Task: estimate the DFT (PBEsol) result for PtVGeSi (space group #6) (biaxially strained by +3% in the (001) plane).
Answer: volume 15.4 Å³/atom

Q: What does DFT (PBE) give for 6H-SiC (space group P63mc) (remark: doubtful: it includes the strain energy of another functional's geometry)?
A: The energy relative to the P-6m2 structure is -506.1 meV/atom.